First-principles data

Within PBEsol, Pt2GeSi (P21/c) is found to have a ΔHf of -0.61 eV per atom.

WCu (Cmme) was studied in PBEsol (remark: doubtful: it includes the strain energy of another functional's geometry), where its ΔHf equals 0.24 eV per atom.

tetragonal YBa2Cu3O6 was studied in PBE, where its ΔHf equals -1.89 eV per atom.

Within PBE, SnC3Si20 (P3m1) is found to have a ΔHf of 0.22 eV per atom.

Ga4Al3BN4As4 (P3m1) was studied in PBEsol, where its ΔHf equals -0.23 eV per atom.

YGaAl2O6 (R32) was studied in PBE, where its ΔHf equals -2.70 eV per atom.

In experiments on LaAlO3 (R-3c), the formation enthalpy is -3588 kJ/mol for La2Al2O6 (298 K). rhombohedral perovskite lanthanum aluminate was studied in PBEsol (remark: doubtful: it includes the strain energy of another functional's geometry), where its ΔHf equals -3.50 eV per atom.

Within PBEsol, ordered Pb3Cd0.5Hg0.5SeTe3 (Imm2) is found to have a ΔHf of -0.33 eV per atom.

As4P3I3 (Cm) was studied in PET-OMat-S (machine-learned potential) (remark: doubtful: it includes the strain energy of another functional's geometry), where its ΔHf equals 0.24 eV per atom.

Within PBE, MoSi2C3 (Imm2) (remark: doubtful: it includes the strain energy of another functional's geometry) is found to have a ΔHf of 0.22 eV per atom.

ordered Ga0.25Sc0.75N (Pm) was studied in PET-OMat-S (machine-learned potential), where its ΔHf equals -1.43 eV per atom.

strontium gallium tantalate (I4/m) was studied in PBEsol, where its ΔHf equals -2.89 eV per atom.

In experiments on WTe2 (Pmn21), the formation enthalpy is -38 kJ/mol (single crystal, 298.15 K, fluorine combustion calorimetry). 2H-WTe2 (P63/mmc) was studied in PBEsol (remark: doubtful: it includes the strain energy of another functional's geometry), where its ΔHf equals -0.09 eV per atom.

LuScSiGeO7 (P1) was studied in PBEsol, where its ΔHf equals -2.93 eV per atom.

Within PBE+D3(BJ), HfVSe4 (P2/m) is found to have a ΔHf of -0.96 eV per atom.

Ta5NbC6 (Pmmm) was studied in LDA (remark: doubtful: it includes the strain energy of another functional's geometry), where its ΔHf equals -0.70 eV per atom.

Within r2SCAN, ordered Hg0.25Mg0.75S0.5Se0.5 (P3m1) is found to have a ΔHf of -1.20 eV per atom.

Cd6S5Se (P3m1) was studied in MACE-MPA-0 (machine-learned potential), where its ΔHf equals -0.64 eV per atom.

VCrB4 (Immm) was studied in PBEsol, where its ΔHf equals -0.59 eV per atom.

CuIrO3 (R-3c) was studied in SevenNet-0 (machine-learned potential), where its ΔHf equals -0.60 eV per atom.

Within PET-OMat-S (machine-learned potential), Ni2GeSi (P21) is found to have a ΔHf of -0.26 eV per atom.

PbGeSi4N8 (Pm) was studied in PET-MAD-S 1.6 (machine-learned potential), where its ΔHf equals -0.56 eV per atom.

NbMoV2S8 (Pmmm) was studied in SevenNet-l3i5 (machine-learned potential), where its ΔHf equals -0.64 eV per atom.

A nanosheet of ZrSnSe3S was studied in PET-MAD-S 1.6 (machine-learned potential), where its ΔHf equals -0.99 eV per atom.